Calculated properties

| compound | symmetry | system | functional | remark | result |
|---|---|---|---|---|---|
| film of hexagonal ZnO (11-20) on orthorhombic AlInN<sub>2</sub> (100) [wurtzite (11-20)], fit 3 | - | - | r²SCAN+rVV10 | - | separation work 3.60 J/m²; minimum interfacial distance 1.85 Å; interface dipole barrier -0.382 eV |
| hexagonal Ru (10-11)/cubic SrO (100) interface | - | - | r²SCAN+rVV10 with HSE06 band edges | this method failed a lab check: a barrier's change between two metals on one substrate | φ<sub>Bn</sub> 2.23 eV; φ<sub>Bp</sub> 2.54 eV |
| cubic Ti<sub>2</sub>C | - | - | r2SCAN | - | formation enthalpy -0.75 eV per atom |
| film of hexagonal LaGa<sub>2</sub> (0001) on hexagonal BeO (10-10) | - | - | r²SCAN+rVV10 | this method failed a lab check: work of separation | separation work 0.933 J/m² |
| film of cubic TbHg (100) on rock-salt KF (100) | - | - | r²SCAN+rVV10 | - | minimum interfacial distance 2.35 Å; interface dipole barrier 3.71 eV |
| tetragonal La<sub>2</sub>Ru<sub>2</sub>Si<sub>2</sub>O | P-4m2 | partner: MgO(001) | r2SCAN | - | work of adhesion to MgO(001) (r2SCAN) 0.55 J/m²; W<sub>adh</sub>/(2γ_film) on MgO(001) calculated with r²SCAN 0.65 |
| film of rhombohedral PdCoO<sub>2</sub> (0001) on trirutile Bi<sub>2</sub>MgO<sub>6</sub> (101) | - | - | r²SCAN+rVV10 | - | minimum interfacial distance 1.95 Å; interface dipole barrier -1.75 eV |
| zinc-blende ZnTe (111)A/tetragonal KGa<sub>3</sub> (110), fit 3 | - | - | r²SCAN+rVV10 with HSE06 band edges | - | VBO (ZnTe − KGa<sub>3</sub>) -0.399 eV; CBO (ZnTe − KGa<sub>3</sub>) 1.12 eV |